DFT results

TiTa₂Nb₂N₅ (space group C2/m), under biaxial strain of +0.5% in the (001) plane
functional: DFT-PBE
density of states within about 0.2 eV of the Fermi energy: 0.364 states/eV per atom
E_strained − E_unstrained: 0.901 meV/atom
average in-plane normal stress (+ tensile, − compressive): 2.921 GPa

Co₃NiCu₄ (space group C2), under biaxial strain of +1% in the (100) plane
functional: DFT-PBEsol
density of states within about 0.2 eV of the Fermi energy: 1.053 states/eV per atom
spin polarization ratio near the Fermi energy: -68.45 %
largest on-site spin moment: 1.593 μB
E_strained − E_unstrained: 2.530 meV/atom
average in-plane normal stress (+ tensile, − compressive): 3.770 GPa